Relaxed structures from a DFT study of the reaction N-GaMe2* + NH2 → N-GaMe(NH2)* + Me (ligand's substitution by a radical; following N-H* + GaMe3 → N-GaMe2* + CH4; the grafted Ga is bonded to one N and one NH2 of the surface) on GaN(10-10), with one NH2 on each top Ga and one H on each top N

They can include metastable forms and reference structures, such as a clean host or a free molecule. Learned potentials proposed many of the starting structures, and made any amorphous part.

A slab (CGa49H40N61), relaxed in r2SCAN+rVV10 with the first 72 atoms held:
151
Lattice="10.8451 0 0 -4.9375 9.0948 0 0 0 27.5" pbc="T T F"
H 2.153 0.94 6
H 4.947 2.454 6.001
H 7.739 3.969 6
H -0.313 5.485 6.001
H 2.476 7.003 6
H 5.271 8.517 6.001
H 4.32 0.944 6.148
H 7.113 2.458 6.148
H -0.94 3.975 6.149
H 1.854 5.49 6.149
H 4.644 7.007 6.148
H -3.407 8.523 6.148
N 1.445 0.383 6.471
N 4.237 1.899 6.471
N 7.03 3.414 6.471
N -1.023 4.93 6.472
N 1.769 6.446 6.472
N 4.561 7.962 6.471
H 8.385 1.216 7.479
H 0.332 2.733 7.479
H 3.125 4.248 7.479
H 5.918 5.764 7.479
H -2.135 7.279 7.479
H 0.656 8.796 7.479
Ga 1.394 0.711 8.309
Ga 4.186 2.227 8.309
Ga 6.979 3.743 8.309
Ga -1.074 5.258 8.309
Ga 1.718 6.775 8.31
Ga 4.51 8.29 8.309
N 8.537 0.934 8.448
N 0.484 2.45 8.448
N 3.276 3.966 8.448
N 6.068 5.481 8.448
N -1.985 6.997 8.448
N 0.807 8.513 8.448
Ga 6.809 0.778 9.312
N 3.084 0.95 9.274
Ga -1.244 2.294 9.312
N 5.876 2.466 9.274
Ga 1.548 3.81 9.312
N 8.668 3.982 9.274
Ga 4.341 5.326 9.312
N 0.615 5.498 9.275
Ga -3.712 6.841 9.312
N 3.407 7.013 9.274
Ga -0.92 8.357 9.312
N 6.199 8.529 9.274
N 7.122 0.198 11.127
Ga 2.79 1.514 11.105
N -0.93 1.714 11.127
Ga 5.582 3.03 11.106
N 1.862 3.23 11.127
Ga 8.374 4.546 11.106
N 4.654 4.745 11.127
Ga 0.321 6.062 11.106
N -3.399 6.261 11.127
Ga 3.113 7.577 11.106
N -0.607 7.777 11.128
Ga 5.905 9.093 11.105
Ga 5.421 0.001 12.048
N 1.697 0.198 12.031
Ga 8.213 1.517 12.047
N 4.489 1.714 12.031
Ga 0.16 3.033 12.048
N 7.282 3.229 12.032
Ga 2.952 4.549 12.048
N -0.771 4.745 12.031
Ga 5.745 6.064 12.048
N 2.021 6.261 12.031
Ga -2.309 7.58 12.048
N 4.813 7.777 12.031
Ga 1.399 0.761 13.867
N 8.519 0.958 13.879
Ga 4.186 2.273 13.868
N 0.466 2.47 13.875
Ga 6.972 3.787 13.865
N 3.259 3.986 13.878
Ga -1.076 5.305 13.861
N 6.05 5.503 13.874
Ga 1.717 6.82 13.859
N -2.005 7.019 13.878
Ga 4.51 8.34 13.863
N 0.79 8.534 13.876
Ga 6.814 0.763 14.796
N 3.097 0.959 14.797
Ga -1.232 2.276 14.8
N 5.882 2.473 14.799
Ga 1.558 3.78 14.797
N 8.674 3.983 14.776
Ga 4.355 5.302 14.796
N 0.629 5.497 14.774
Ga 7.136 6.824 14.794
N 3.419 7.014 14.777
Ga -0.913 8.343 14.796
N -4.634 8.538 14.784
Ga 0 0.027 16.604
N 7.123 0.209 16.623
Ga 2.821 1.518 16.642
N -0.913 1.728 16.634
Ga 5.549 3.011 16.638
N 1.868 3.214 16.63
Ga 8.355 4.569 16.587
N 4.665 4.743 16.632
Ga 0.309 6.089 16.585
N 7.427 6.26 16.625
Ga 3.095 7.604 16.586
N -0.606 7.786 16.62
N -0.771 4.734 17.436
N 1.715 0.154 17.484
N 7.298 3.202 17.477
Ga 2.963 4.528 17.524
N 2.035 6.231 17.462
N 4.81 7.772 17.455
Ga 8.249 1.48 17.575
N 4.497 1.701 17.597
Ga 0.178 3.045 17.593
Ga 5.744 6.067 17.581
Ga -2.282 7.528 17.574
Ga 0.499 9.083 17.585
H 7.141 3.499 18.439
H -0.981 5.1 18.374
H 1.805 6.575 18.402
H 4.587 8.132 18.391
H 1.622 0.469 18.458
N 8.652 0.848 19.311
N 3.294 3.972 19.339
N -1.889 6.822 19.276
N 0.924 8.35 19.286
N 0.5 2.909 19.433
N 5.78 5.711 19.438
Ga 4.21 2.205 19.484
H 1.889 8.566 19.529
H 9.555 1.214 19.602
H -0.981 7.094 19.64
H 1.031 2.111 19.779
H 2.384 3.923 19.805
H 3.919 4.661 19.768
H 6.617 5.26 19.79
H 7.993 1.137 20.027
H -0.3 3.074 20.03
H 5.685 6.57 19.972
H -2.585 6.938 20.002
H 3.057 0.06 20.057
H 0.366 8.708 20.054
N 2.838 1.048 20.155
H 6.65 2.885 20.262
C 5.742 2.48 20.711
H 2.71 1.194 21.153
H 6.01 1.549 21.216
H 5.426 3.193 21.477

A slab (CGa49H40N61), relaxed in r2SCAN+rVV10 with the first 72 atoms held:
151
Lattice="10.8451 0 0 -4.9375 9.0948 0 0 0 27.5" pbc="T T F"
H 2.153 0.94 6
H 4.947 2.454 6.001
H 7.739 3.969 6
H -0.313 5.485 6.001
H 2.476 7.003 6
H 5.271 8.517 6.001
H 4.32 0.944 6.148
H 7.113 2.458 6.148
H -0.94 3.975 6.149
H 1.854 5.49 6.149
H 4.644 7.007 6.148
H -3.407 8.523 6.148
N 1.445 0.383 6.471
N 4.237 1.899 6.471
N 7.03 3.414 6.471
N -1.023 4.93 6.472
N 1.769 6.446 6.472
N 4.561 7.962 6.471
H 8.385 1.216 7.479
H 0.332 2.733 7.479
H 3.125 4.248 7.479
H 5.918 5.764 7.479
H -2.135 7.279 7.479
H 0.656 8.796 7.479
Ga 1.394 0.711 8.309
Ga 4.186 2.227 8.309
Ga 6.979 3.743 8.309
Ga -1.074 5.258 8.309
Ga 1.718 6.775 8.31
Ga 4.51 8.29 8.309
N 8.537 0.934 8.448
N 0.484 2.45 8.448
N 3.276 3.966 8.448
N 6.068 5.481 8.448
N -1.985 6.997 8.448
N 0.807 8.513 8.448
Ga 6.809 0.778 9.312
N 3.084 0.95 9.274
Ga -1.244 2.294 9.312
N 5.876 2.466 9.274
Ga 1.548 3.81 9.312
N 8.668 3.982 9.274
Ga 4.341 5.326 9.312
N 0.615 5.498 9.275
Ga -3.712 6.841 9.312
N 3.407 7.013 9.274
Ga -0.92 8.357 9.312
N 6.199 8.529 9.274
N 7.122 0.198 11.127
Ga 2.79 1.514 11.105
N -0.93 1.714 11.127
Ga 5.582 3.03 11.106
N 1.862 3.23 11.127
Ga 8.374 4.546 11.106
N 4.654 4.745 11.127
Ga 0.321 6.062 11.106
N -3.399 6.261 11.127
Ga 3.113 7.577 11.106
N -0.607 7.777 11.128
Ga 5.905 9.093 11.105
Ga 5.421 0.001 12.048
N 1.697 0.198 12.031
Ga 8.213 1.517 12.047
N 4.489 1.714 12.031
Ga 0.16 3.033 12.048
N 7.282 3.229 12.032
Ga 2.952 4.549 12.048
N -0.771 4.745 12.031
Ga 5.745 6.064 12.048
N 2.021 6.261 12.031
Ga -2.309 7.58 12.048
N 4.813 7.777 12.031
Ga 1.399 0.76 13.867
N 8.518 0.957 13.878
Ga 4.186 2.273 13.867
N 0.465 2.47 13.875
Ga 6.971 3.786 13.865
N 3.259 3.987 13.879
Ga -1.077 5.307 13.86
N 6.05 5.503 13.876
Ga 1.718 6.821 13.859
N -2.006 7.019 13.879
Ga 4.51 8.339 13.863
N 0.79 8.534 13.875
Ga 6.814 0.761 14.797
N 3.097 0.961 14.794
Ga -1.233 2.275 14.798
N 5.882 2.472 14.8
Ga 1.558 3.781 14.796
N 8.675 3.984 14.776
Ga 4.355 5.301 14.798
N 0.628 5.497 14.773
Ga 7.136 6.825 14.798
N 3.42 7.014 14.779
Ga -0.914 8.345 14.793
N -4.635 8.538 14.784
Ga 0.001 0.026 16.604
N 7.121 0.208 16.624
Ga 2.821 1.519 16.64
N -0.916 1.726 16.631
Ga 5.546 3.005 16.639
N 1.867 3.215 16.628
Ga 8.35 4.568 16.584
N 4.663 4.737 16.635
Ga 0.312 6.097 16.581
N 7.425 6.258 16.633
Ga 3.098 7.604 16.591
N -0.607 7.789 16.616
N -0.771 4.736 17.432
N 1.715 0.158 17.473
N 7.3 3.199 17.474
Ga 2.958 4.53 17.526
N 2.035 6.232 17.458
N 4.817 7.769 17.459
Ga 8.249 1.477 17.575
N 4.494 1.701 17.6
Ga 0.18 3.035 17.586
Ga 5.735 6.057 17.586
Ga -2.281 7.535 17.57
Ga 0.497 9.082 17.59
H 7.148 3.498 18.436
H -0.932 5.069 18.385
H 1.804 6.59 18.394
H 4.592 8.113 18.399
H 1.626 0.459 18.452
N 8.641 0.848 19.311
N 3.273 3.971 19.342
N 0.915 8.321 19.274
N 0.482 2.912 19.429
N 5.736 5.729 19.443
N -1.951 7.119 19.371
Ga 4.187 2.194 19.492
H 9.559 1.174 19.602
H -0.987 6.913 19.609
H 1.843 8.6 19.581
H 1.049 2.131 19.764
H 2.353 3.905 19.789
H 3.853 4.69 19.783
H 6.253 4.949 19.83
H -2.564 6.439 19.801
H 7.997 1.144 20.035
H -0.338 3.008 20.015
H 5.976 6.546 19.993
H 0.275 8.565 20.023
H 2.946 0.07 20.073
N 2.8 1.078 20.163
H 6.654 2.854 20.253
C 5.736 2.471 20.703
H 2.665 1.243 21.157
H 5.991 1.532 21.2
H 5.436 3.181 21.48

A slab (CGa49H40N61), relaxed in r2SCAN+rVV10 with the first 72 atoms held:
151
Lattice="10.8451 0 0 -4.9375 9.0948 0 0 0 27.5" pbc="T T F"
H 2.153 0.94 6
H 4.947 2.454 6.001
H 7.739 3.969 6
H -0.313 5.485 6.001
H 2.476 7.003 6
H 5.271 8.517 6.001
H 4.32 0.944 6.148
H 7.113 2.458 6.148
H -0.94 3.975 6.149
H 1.854 5.49 6.149
H 4.644 7.007 6.148
H -3.407 8.523 6.148
N 1.445 0.383 6.471
N 4.237 1.899 6.471
N 7.03 3.414 6.471
N -1.023 4.93 6.472
N 1.769 6.446 6.472
N 4.561 7.962 6.471
H 8.385 1.216 7.479
H 0.332 2.733 7.479
H 3.125 4.248 7.479
H 5.918 5.764 7.479
H -2.135 7.279 7.479
H 0.656 8.796 7.479
Ga 1.394 0.711 8.309
Ga 4.186 2.227 8.309
Ga 6.979 3.743 8.309
Ga -1.074 5.258 8.309
Ga 1.718 6.775 8.31
Ga 4.51 8.29 8.309
N 8.537 0.934 8.448
N 0.484 2.45 8.448
N 3.276 3.966 8.448
N 6.068 5.481 8.448
N -1.985 6.997 8.448
N 0.807 8.513 8.448
Ga 6.809 0.778 9.312
N 3.084 0.95 9.274
Ga -1.244 2.294 9.312
N 5.876 2.466 9.274
Ga 1.548 3.81 9.312
N 8.668 3.982 9.274
Ga 4.341 5.326 9.312
N 0.615 5.498 9.275
Ga -3.712 6.841 9.312
N 3.407 7.013 9.274
Ga -0.92 8.357 9.312
N 6.199 8.529 9.274
N 7.122 0.198 11.127
Ga 2.79 1.514 11.105
N -0.93 1.714 11.127
Ga 5.582 3.03 11.106
N 1.862 3.23 11.127
Ga 8.374 4.546 11.106
N 4.654 4.745 11.127
Ga 0.321 6.062 11.106
N -3.399 6.261 11.127
Ga 3.113 7.577 11.106
N -0.607 7.777 11.128
Ga 5.905 9.093 11.105
Ga 5.421 0.001 12.048
N 1.697 0.198 12.031
Ga 8.213 1.517 12.047
N 4.489 1.714 12.031
Ga 0.16 3.033 12.048
N 7.282 3.229 12.032
Ga 2.952 4.549 12.048
N -0.771 4.745 12.031
Ga 5.745 6.064 12.048
N 2.021 6.261 12.031
Ga -2.309 7.58 12.048
N 4.813 7.777 12.031
Ga 1.399 0.76 13.868
N 8.517 0.956 13.876
Ga 4.186 2.273 13.868
N 0.465 2.47 13.873
Ga 6.972 3.787 13.866
N 3.259 3.987 13.879
Ga -1.077 5.307 13.86
N 6.051 5.503 13.877
Ga 1.718 6.82 13.86
N -2.006 7.02 13.879
Ga 4.511 8.339 13.863
N 0.789 8.533 13.875
Ga 6.814 0.761 14.797
N 3.097 0.961 14.798
Ga -1.234 2.274 14.797
N 5.882 2.472 14.797
Ga 1.557 3.78 14.795
N 8.676 3.986 14.777
Ga 4.356 5.301 14.798
N 0.627 5.497 14.776
Ga 7.137 6.825 14.798
N 3.42 7.013 14.778
Ga -0.914 8.345 14.794
N -4.634 8.537 14.783
Ga -0.004 0.029 16.603
N 7.12 0.204 16.62
Ga 2.822 1.521 16.645
N -0.92 1.727 16.623
Ga 5.551 3.006 16.636
N 1.866 3.216 16.628
Ga 8.354 4.564 16.587
N 4.664 4.738 16.636
Ga 0.311 6.095 16.584
N 7.43 6.257 16.635
Ga 3.1 7.605 16.59
N -0.609 7.787 16.617
N -0.765 4.732 17.449
N 1.711 0.162 17.475
N 7.301 3.198 17.471
Ga 2.958 4.53 17.52
N 2.035 6.231 17.46
N 4.817 7.771 17.459
Ga 8.249 1.47 17.585
N 4.5 1.701 17.599
Ga 0.176 3.023 17.59
Ga 5.738 6.063 17.586
Ga -2.284 7.54 17.571
Ga 0.5 9.078 17.587
H 7.148 3.488 18.436
H -0.952 5.078 18.393
H 1.807 6.595 18.394
H 4.592 8.137 18.394
H 1.601 0.454 18.453
N 8.649 0.833 19.309
N 3.315 3.986 19.338
N 0.909 8.315 19.275
N 0.315 2.627 19.404
N 5.741 5.73 19.445
N -1.953 7.137 19.375
Ga 4.231 2.196 19.49
H 9.517 1.295 19.6
H -0.993 6.929 19.619
H 1.838 8.588 19.582
H 3.937 4.7 19.736
H 1.126 2.109 19.753
H 6.332 5.007 19.835
H -2.579 6.484 19.825
H 2.443 3.944 19.86
H 7.959 1.074 20.011
H 5.902 6.57 19.991
H 0.269 8.571 20.02
H 2.947 0.099 20.063
H 0.036 3.337 20.068
N 2.847 1.108 20.195
H 6.704 2.854 20.253
C 5.775 2.496 20.7
H 2.756 1.238 21.199
H 6.013 1.568 21.225
H 5.472 3.229 21.453

A slab (CGa49H40N61), relaxed in r2SCAN+rVV10 with the first 72 atoms held:
151
Lattice="10.8451 0 0 -4.9375 9.0948 0 0 0 30" pbc="T T F"
H 2.153 0.94 6
H 4.947 2.454 6.001
H 7.739 3.969 6
H -0.313 5.485 6.001
H 2.476 7.003 6
H 5.271 8.517 6.001
H 4.32 0.944 6.148
H 7.113 2.458 6.148
H -0.94 3.975 6.149
H 1.854 5.49 6.149
H 4.644 7.007 6.148
H -3.407 8.523 6.148
N 1.445 0.383 6.471
N 4.237 1.899 6.471
N 7.03 3.414 6.471
N -1.023 4.93 6.472
N 1.769 6.446 6.472
N 4.561 7.962 6.471
H 8.385 1.216 7.479
H 0.332 2.733 7.479
H 3.125 4.248 7.479
H 5.918 5.764 7.479
H -2.135 7.279 7.479
H 0.656 8.796 7.479
Ga 1.394 0.711 8.309
Ga 4.186 2.227 8.309
Ga 6.979 3.743 8.309
Ga -1.074 5.258 8.309
Ga 1.718 6.775 8.31
Ga 4.51 8.29 8.309
N 8.537 0.934 8.448
N 0.484 2.45 8.448
N 3.276 3.966 8.448
N 6.068 5.481 8.448
N -1.985 6.997 8.448
N 0.807 8.513 8.448
Ga 6.809 0.778 9.312
N 3.084 0.95 9.274
Ga -1.244 2.294 9.312
N 5.876 2.466 9.274
Ga 1.548 3.81 9.312
N 8.668 3.982 9.274
Ga 4.341 5.326 9.312
N 0.615 5.498 9.275
Ga -3.712 6.841 9.312
N 3.407 7.013 9.274
Ga -0.92 8.357 9.312
N 6.199 8.529 9.274
N 7.122 0.198 11.127
Ga 2.79 1.514 11.105
N -0.93 1.714 11.127
Ga 5.582 3.03 11.106
N 1.862 3.23 11.127
Ga 8.374 4.546 11.106
N 4.654 4.745 11.127
Ga 0.321 6.062 11.106
N -3.399 6.261 11.127
Ga 3.113 7.577 11.106
N -0.607 7.777 11.128
Ga 5.905 9.093 11.105
Ga 5.421 0.001 12.048
N 1.697 0.198 12.031
Ga 8.213 1.517 12.047
N 4.489 1.714 12.031
Ga 0.16 3.033 12.048
N 7.282 3.229 12.032
Ga 2.952 4.549 12.048
N -0.771 4.745 12.031
Ga 5.745 6.064 12.048
N 2.021 6.261 12.031
Ga -2.309 7.58 12.048
N 4.813 7.777 12.031
Ga 1.399 0.761 13.867
N 8.519 0.958 13.879
Ga 4.186 2.273 13.868
N 0.466 2.47 13.875
Ga 6.972 3.787 13.865
N 3.259 3.986 13.878
Ga -1.076 5.305 13.861
N 6.05 5.503 13.874
Ga 1.717 6.82 13.859
N -2.005 7.019 13.878
Ga 4.51 8.34 13.863
N 0.79 8.534 13.876
Ga 6.814 0.763 14.796
N 3.097 0.959 14.797
Ga -1.232 2.276 14.8
N 5.882 2.473 14.799
Ga 1.558 3.78 14.797
N 8.674 3.983 14.776
Ga 4.355 5.302 14.796
N 0.629 5.497 14.774
Ga 7.136 6.825 14.794
N 3.419 7.014 14.777
Ga -0.913 8.343 14.796
N -4.634 8.538 14.784
Ga 0 0.027 16.604
N 7.123 0.209 16.623
Ga 2.821 1.518 16.642
N -0.913 1.728 16.634
Ga 5.549 3.011 16.638
N 1.868 3.214 16.63
Ga 8.355 4.569 16.587
N 4.665 4.743 16.632
Ga 0.309 6.089 16.585
N 7.427 6.26 16.625
Ga 3.095 7.604 16.587
N -0.606 7.786 16.62
N -0.771 4.734 17.436
N 1.715 0.154 17.484
N 7.298 3.202 17.477
Ga 2.963 4.528 17.524
N 2.035 6.231 17.462
N 4.81 7.772 17.455
Ga 8.249 1.48 17.575
N 4.497 1.701 17.597
Ga 0.178 3.045 17.593
Ga 5.744 6.067 17.582
Ga -2.282 7.528 17.574
Ga 0.499 9.083 17.585
H 7.141 3.499 18.438
H -0.981 5.1 18.374
H 1.805 6.575 18.402
H 4.587 8.132 18.391
H 1.622 0.469 18.458
N 8.652 0.848 19.311
N 3.294 3.972 19.339
N -1.889 6.822 19.276
N 0.924 8.35 19.286
N 0.5 2.909 19.433
N 5.78 5.711 19.438
Ga 4.21 2.205 19.484
H 1.889 8.565 19.529
H 9.556 1.215 19.602
H -0.981 7.094 19.64
H 1.031 2.111 19.779
H 2.384 3.923 19.805
H 3.918 4.661 19.768
H 6.616 5.259 19.791
H 7.994 1.135 20.027
H -0.301 3.074 20.03
H 5.686 6.57 19.972
H -2.585 6.937 20.002
H 3.057 0.06 20.057
H 0.367 8.709 20.055
N 2.838 1.048 20.155
H 6.653 2.879 20.26
C 5.743 2.48 20.711
H 2.71 1.194 21.153
H 6.006 1.551 21.221
H 5.429 3.2 21.473

A slab (CGa49H40N61), relaxed in r2SCAN+rVV10 with the first 72 atoms held:
151
Lattice="10.8451 0 0 -4.9375 9.0948 0 0 0 30" pbc="T T F"
H 2.153 0.94 6
H 4.947 2.454 6.001
H 7.739 3.969 6
H -0.313 5.485 6.001
H 2.476 7.003 6
H 5.271 8.517 6.001
H 4.32 0.944 6.148
H 7.113 2.458 6.148
H -0.94 3.975 6.149
H 1.854 5.49 6.149
H 4.644 7.007 6.148
H -3.407 8.523 6.148
N 1.445 0.383 6.471
N 4.237 1.899 6.471
N 7.03 3.414 6.471
N -1.023 4.93 6.472
N 1.769 6.446 6.472
N 4.561 7.962 6.471
H 8.385 1.216 7.479
H 0.332 2.733 7.479
H 3.125 4.248 7.479
H 5.918 5.764 7.479
H -2.135 7.279 7.479
H 0.656 8.796 7.479
Ga 1.394 0.711 8.309
Ga 4.186 2.227 8.309
Ga 6.979 3.743 8.309
Ga -1.074 5.258 8.309
Ga 1.718 6.775 8.31
Ga 4.51 8.29 8.309
N 8.537 0.934 8.448
N 0.484 2.45 8.448
N 3.276 3.966 8.448
N 6.068 5.481 8.448
N -1.985 6.997 8.448
N 0.807 8.513 8.448
Ga 6.809 0.778 9.312
N 3.084 0.95 9.274
Ga -1.244 2.294 9.312
N 5.876 2.466 9.274
Ga 1.548 3.81 9.312
N 8.668 3.982 9.274
Ga 4.341 5.326 9.312
N 0.615 5.498 9.275
Ga -3.712 6.841 9.312
N 3.407 7.013 9.274
Ga -0.92 8.357 9.312
N 6.199 8.529 9.274
N 7.122 0.198 11.127
Ga 2.79 1.514 11.105
N -0.93 1.714 11.127
Ga 5.582 3.03 11.106
N 1.862 3.23 11.127
Ga 8.374 4.546 11.106
N 4.654 4.745 11.127
Ga 0.321 6.062 11.106
N -3.399 6.261 11.127
Ga 3.113 7.577 11.106
N -0.607 7.777 11.128
Ga 5.905 9.093 11.105
Ga 5.421 0.001 12.048
N 1.697 0.198 12.031
Ga 8.213 1.517 12.047
N 4.489 1.714 12.031
Ga 0.16 3.033 12.048
N 7.282 3.229 12.032
Ga 2.952 4.549 12.048
N -0.771 4.745 12.031
Ga 5.745 6.064 12.048
N 2.021 6.261 12.031
Ga -2.309 7.58 12.048
N 4.813 7.777 12.031
Ga 1.399 0.76 13.867
N 8.518 0.957 13.878
Ga 4.186 2.273 13.867
N 0.465 2.47 13.875
Ga 6.971 3.786 13.865
N 3.259 3.987 13.879
Ga -1.077 5.307 13.86
N 6.05 5.503 13.877
Ga 1.718 6.821 13.859
N -2.006 7.019 13.879
Ga 4.51 8.339 13.863
N 0.79 8.534 13.875
Ga 6.814 0.761 14.797
N 3.097 0.961 14.794
Ga -1.233 2.275 14.798
N 5.882 2.472 14.8
Ga 1.558 3.781 14.796
N 8.675 3.984 14.776
Ga 4.355 5.301 14.798
N 0.628 5.497 14.773
Ga 7.136 6.825 14.798
N 3.42 7.014 14.779
Ga -0.914 8.345 14.793
N -4.635 8.538 14.784
Ga 0.001 0.026 16.604
N 7.121 0.208 16.624
Ga 2.821 1.519 16.64
N -0.916 1.726 16.631
Ga 5.546 3.005 16.639
N 1.867 3.215 16.628
Ga 8.35 4.568 16.584
N 4.663 4.737 16.635
Ga 0.312 6.097 16.581
N 7.425 6.258 16.633
Ga 3.098 7.604 16.591
N -0.607 7.789 16.616
N -0.771 4.736 17.432
N 1.715 0.158 17.473
N 7.3 3.199 17.474
Ga 2.959 4.53 17.526
N 2.035 6.232 17.458
N 4.817 7.769 17.459
Ga 8.249 1.477 17.575
N 4.494 1.701 17.6
Ga 0.18 3.035 17.586
Ga 5.735 6.057 17.586
Ga -2.281 7.535 17.57
Ga 0.497 9.082 17.59
H 7.148 3.498 18.436
H -0.932 5.069 18.385
H 1.804 6.59 18.394
H 4.592 8.113 18.399
H 1.626 0.459 18.452
N 8.642 0.848 19.311
N 3.273 3.971 19.342
N 0.915 8.321 19.274
N 0.482 2.912 19.429
N 5.736 5.729 19.443
N -1.951 7.119 19.371
Ga 4.187 2.194 19.492
H 9.559 1.174 19.602
H -0.987 6.913 19.609
H 1.843 8.6 19.581
H 1.05 2.131 19.764
H 2.353 3.905 19.789
H 3.853 4.69 19.783
H 6.253 4.949 19.83
H -2.564 6.439 19.801
H 7.997 1.144 20.035
H -0.338 3.008 20.015
H 5.977 6.546 19.993
H 0.275 8.565 20.023
H 2.946 0.07 20.073
N 2.8 1.078 20.163
H 6.654 2.854 20.253
C 5.736 2.471 20.703
H 2.665 1.243 21.157
H 5.991 1.532 21.199
H 5.436 3.181 21.48

A slab (CGa49H40N61), relaxed in r2SCAN+rVV10 with the first 72 atoms held:
151
Lattice="10.8451 0 0 -4.9375 9.0948 0 0 0 30" pbc="T T F"
H 2.153 0.94 6
H 4.947 2.454 6.001
H 7.739 3.969 6
H -0.313 5.485 6.001
H 2.476 7.003 6
H 5.271 8.517 6.001
H 4.32 0.944 6.148
H 7.113 2.458 6.148
H -0.94 3.975 6.149
H 1.854 5.49 6.149
H 4.644 7.007 6.148
H -3.407 8.523 6.148
N 1.445 0.383 6.471
N 4.237 1.899 6.471
N 7.03 3.414 6.471
N -1.023 4.93 6.472
N 1.769 6.446 6.472
N 4.561 7.962 6.471
H 8.385 1.216 7.479
H 0.332 2.733 7.479
H 3.125 4.248 7.479
H 5.918 5.764 7.479
H -2.135 7.279 7.479
H 0.656 8.796 7.479
Ga 1.394 0.711 8.309
Ga 4.186 2.227 8.309
Ga 6.979 3.743 8.309
Ga -1.074 5.258 8.309
Ga 1.718 6.775 8.31
Ga 4.51 8.29 8.309
N 8.537 0.934 8.448
N 0.484 2.45 8.448
N 3.276 3.966 8.448
N 6.068 5.481 8.448
N -1.985 6.997 8.448
N 0.807 8.513 8.448
Ga 6.809 0.778 9.312
N 3.084 0.95 9.274
Ga -1.244 2.294 9.312
N 5.876 2.466 9.274
Ga 1.548 3.81 9.312
N 8.668 3.982 9.274
Ga 4.341 5.326 9.312
N 0.615 5.498 9.275
Ga -3.712 6.841 9.312
N 3.407 7.013 9.274
Ga -0.92 8.357 9.312
N 6.199 8.529 9.274
N 7.122 0.198 11.127
Ga 2.79 1.514 11.105
N -0.93 1.714 11.127
Ga 5.582 3.03 11.106
N 1.862 3.23 11.127
Ga 8.374 4.546 11.106
N 4.654 4.745 11.127
Ga 0.321 6.062 11.106
N -3.399 6.261 11.127
Ga 3.113 7.577 11.106
N -0.607 7.777 11.128
Ga 5.905 9.093 11.105
Ga 5.421 0.001 12.048
N 1.697 0.198 12.031
Ga 8.213 1.517 12.047
N 4.489 1.714 12.031
Ga 0.16 3.033 12.048
N 7.282 3.229 12.032
Ga 2.952 4.549 12.048
N -0.771 4.745 12.031
Ga 5.745 6.064 12.048
N 2.021 6.261 12.031
Ga -2.309 7.58 12.048
N 4.813 7.777 12.031
Ga 1.399 0.76 13.868
N 8.517 0.956 13.876
Ga 4.186 2.273 13.868
N 0.465 2.47 13.873
Ga 6.973 3.787 13.866
N 3.259 3.987 13.879
Ga -1.077 5.307 13.86
N 6.051 5.503 13.877
Ga 1.718 6.82 13.86
N -2.006 7.02 13.879
Ga 4.511 8.339 13.863
N 0.789 8.533 13.875
Ga 6.814 0.761 14.797
N 3.097 0.961 14.798
Ga -1.234 2.274 14.797
N 5.882 2.472 14.797
Ga 1.557 3.78 14.795
N 8.676 3.986 14.777
Ga 4.356 5.301 14.798
N 0.627 5.497 14.776
Ga 7.137 6.825 14.798
N 3.42 7.013 14.778
Ga -0.914 8.345 14.794
N -4.634 8.537 14.783
Ga -0.004 0.029 16.603
N 7.12 0.204 16.62
Ga 2.822 1.521 16.645
N -0.92 1.727 16.623
Ga 5.551 3.006 16.636
N 1.866 3.216 16.628
Ga 8.354 4.564 16.587
N 4.664 4.738 16.636
Ga 0.311 6.095 16.584
N 7.43 6.257 16.635
Ga 3.1 7.605 16.59
N -0.609 7.787 16.617
N -0.765 4.732 17.449
N 1.711 0.162 17.475
N 7.301 3.198 17.471
Ga 2.958 4.53 17.52
N 2.035 6.231 17.46
N 4.817 7.771 17.459
Ga 8.249 1.47 17.585
N 4.5 1.701 17.599
Ga 0.176 3.023 17.59
Ga 5.738 6.063 17.586
Ga -2.284 7.54 17.571
Ga 0.5 9.078 17.587
H 7.148 3.488 18.436
H -0.952 5.078 18.393
H 1.807 6.595 18.394
H 4.592 8.137 18.394
H 1.6 0.454 18.453
N 8.649 0.833 19.309
N 3.315 3.986 19.338
N 0.909 8.315 19.275
N 0.316 2.627 19.404
N 5.741 5.73 19.445
N -1.953 7.137 19.375
Ga 4.231 2.196 19.49
H 9.517 1.295 19.6
H -0.993 6.929 19.619
H 1.839 8.588 19.582
H 3.937 4.7 19.736
H 1.126 2.109 19.753
H 6.332 5.007 19.835
H -2.579 6.484 19.825
H 2.443 3.944 19.86
H 7.959 1.074 20.011
H 5.902 6.57 19.991
H 0.269 8.571 20.02
H 2.947 0.099 20.063
H 0.036 3.337 20.068
N 2.847 1.108 20.195
H 6.704 2.855 20.253
C 5.775 2.496 20.7
H 2.756 1.238 21.199
H 6.013 1.568 21.225
H 5.472 3.229 21.453
